Simulation summary

Q: What does rev-vdW-DF2 give for the band of the Si-O stretch of OH bonded to Hf and Si (one mode per cell) at the reacting site before the step O-HfCl3* + H2O → O-HfCl2(OH)* + HCl (earlier: HfCl4 binds at O-H and loses Cl as HCl) on hydroxylated α-cristobalite SiO2(101) (single silanols, 4.9 OH/nm²) (A_cell = 1.6 nm²)?
A: The mean length of the bonds involved in the stretch is 1.688 Å.

Q: What does rev-vdW-DF2 give for the band of the O-H stretch of OH bonded to two Hf (2 modes per cell) at the reacting site after the step O-H* + O-HfCl3* → (O)2HfCl2* + HCl (earlier: HfCl4 binds at O-H and loses Cl as HCl; one surface proton had also moved) on hydroxylated monoclinic HfO2(001), with 7.6 bridging OH per nm² (1.1 nm² cell) (remark: the product may have lower forms)?
A: The mean length of the bonds involved in the stretch is 0.971 Å.

Q: What does r2SCAN+rVV10 give for the band of the N-H stretch of weakly hydrogen-bonded NH bonded to two Si (3 modes per cell) at the reacting site after the step N-H* + HfCl4 → N-HfCl3* + HCl on β-Si3N4(10-10) with 4.5 NH2/nm² and 4.5 NH/nm² (A_cell = 1.3 nm²) (remark: the product may have lower forms)?
A: The mean length of the bonds involved in the stretch is 1.014 Å, the longitudinal interatomic force constant (Cartesian IFC) of the bond is 40.7 eV/Å² and the H···Cl hydrogen bond distance is 2.50 Å.

Q: What does PBEsol give for the band of the symmetric N-C stretch of CH3 bonded to N (one mode per cell) at the reacting site before the step NMe2* → NMe* + CH3* (earlier: NMe2 is adsorbed alone) on Ru(0001) with no preadsorbed species (A_cell = 1.0 nm²)?
A: The mean length of the bonds involved in the stretch is 1.458 Å.

Q: What does PBEsol give for the band of the Si-O stretch of O bonded to Mo and Si (mixed with the Mo-O stretch of O bonded to Mo and Si; one mode per cell) at the reacting site after the step O-H* + MoO2Cl2 → O-MoO2Cl* + HCl on silicon (100)-(2×1) surface with one OH group and one hydrogen atom per dimer and the groups lined up on one side of the row (A_cell = 1.2 nm²) (remark: the product may have lower forms)?
A: The mean length of the bonds involved in the stretch is 1.692 Å.